Computed values

Formula	Symmetry	Case	expt.	Theory	Remark	Result
tetragonal Ta (221)	P4<sub>2</sub>/mnm, no. 136	-	Ta (Im-3m): mean surface energy 2.5 J/m² (solid-vapor, at the melting point)	r²SCAN	-	surface energy 2.85 J/m2
Cs<sub>2</sub>Sn(IO<sub>3</sub>)<sub>6</sub>	R-3, no. 148	-	-	r²SCAN	-	depth of the self-trapped hole's level 2.16 eV; hole self-trapping energy 0.62 eV
SrO (10-10)	P6<sub>3</sub>/mmc, no. 194	-	-	r²SCAN	on (10−10), C next to Sr, H to O and Sr	barrier to splitting gaseous CH4 in r2SCAN 0.29 eV; transition-state energy for splitting CH4 in r2SCAN 0.29 eV
BCN	Pm, no. 6	-	-	r²SCAN+rVV10	-	shear modulus 106 GPa; Young's modulus 259 GPa
Ac2C2N	C2/m	-	-	r²SCAN	-	formation energy -0.63 eV/atom
TiCuAg<sub>2</sub>	P4/nmm, no. 129	-	-	r²SCAN	-	formation energy -0.04 eV/atom
HfWC<sub>2</sub>	R3m, no. 160	-	-	a learned potential, on a structure that the potential relaxed and DFT didn't	-	volume by a learned potential, on a structure that it relaxed and DFT didn't 11.34 Å³ per atom; formation energy by a learned potential, on a structure that it relaxed and DFT didn't -0.539 eV per atom; energy above rivals by a learned potential, on a structure that it relaxed and DFT didn't 110 meV per atom
Y3Ni2RhSb3	Imm2	-	-	GGA-PBEsol	-	formation energy -0.94 eV/atom
Ba<sub>3</sub>Pb<sub>6</sub>Te<sub>2</sub>Se<sub>7</sub>	P-31m, no. 162	-	-	r²SCAN+rVV10	-	bulk modulus 47 GPa
CaLa<sub>2</sub>HfO<sub>6</sub>	P2<sub>1</sub>/c, no. 14	-	-	HSE	-	calculated least direct gap 6.43 eV
InV2Cl6	P2/m	-	-	r²SCAN+rVV10	-	shear modulus 8 GPa; Young's modulus 20 GPa
Ni<sub>2</sub>ZnSn<sub>2</sub> (0001)	P-3m1, no. 164	NSP calculation	-	r²SCAN	-	work function 4.75 eV
Cu4PSe4I	I-4	-	-	r²SCAN	-	density 5.60 g/cm³; energy above competing phases 11 meV/atom; cohesive energy 3.23 eV/atom
Sc3AsS3	I4132	(310) surface	-	r²SCAN	-	surface energy 0.70 J/m2
orthorhombic CaHfO3	Pnma	(101) surface	-	r²SCAN+rVV10	-	surface energy 1.62 J/m2
In4Se5S	Imm2	-	-	r²SCAN+rVV10	-	bulk modulus 51 GPa